Computed values

TiN was studied in DFT (LDA), where its formation energy equals -2.15 eV/atom. As measured, TiN (Fm-3m) has a formation enthalpy of -338 kJ/mol (cubic, 298 K).
inverse perovskite Ti3AlN was studied in DFT-r2SCAN, where its formation energy equals -1.03 eV/atom.
Cu2Zn5BeAl2Se4S6 (space group C2) was studied in DFT-HSE06, where its formation energy equals -0.93 eV/atom.
Al32AsP31 (space group Pm) was studied in DFT-r2SCAN, where its formation energy equals -0.70 eV/atom.